Computed values

Within PET-OMat-S (machine-learned potential), tetragonal nickel antimonide (Ni3Sb) in I4/mmm, tetragonal is found to have a formation energy of -0.1 eV per atom. As measured, Ni3Sb (δ, Pmmn) has a formation enthalpy of -75.3 kJ/mol.
Within DFT (r2SCAN), monoclinic Mg2Ge2P3Sb in C2, monoclinic is found to have a formation energy of -0.3 eV per atom.
orthorhombic Ta3Mo5 intermetallic in Fmmm, orthorhombic was studied in PET-MAD-S 1.6 (machine-learned potential), where its formation energy equals -0.1 eV per atom.
Within hybrid DFT (HSE06), ZnCd2O3 in Cc is found to have a formation energy of -1.2 eV per atom.
Within hybrid DFT (HSE06), Ta3Nb5Pt2 in Amm2 is found to have a formation energy of -0.3 eV per atom.
Within PET-OMat-S (machine-learned potential), Lu2InS in R-3m is found to have a formation energy of -1.1 eV per atom.
rhombohedral Ga4AlN4P in R3m, rhombohedral was studied in DFT (LDA) (remark: doubtful: it includes the strain energy of another functional's geometry), where its formation energy equals -0.7 eV per atom.
tetragonal MnAg2 intermetallic in P4/nmm, tetragonal was studied in OFR2 (remark: not the ground state), where its formation energy equals 0.1 eV per atom.
Au3SnBi2 in I4/mmm was studied in DFT (PBEsol), where its formation energy equals 0.0 eV per atom.
rhombohedral In2GeS in R-3m, rhombohedral was studied in MS0, where its formation energy equals -0.1 eV per atom.
Within DFT (PBEsol), rhombohedral niobium indium carbide in R-3m, rhombohedral is found to have a formation energy of -0.5 eV per atom.
rhombohedral magnesium cadmium zinc sulfide (Mg2CdZnS4) in R3m, rhombohedral was studied in MS0, where its formation energy equals -1.2 eV per atom.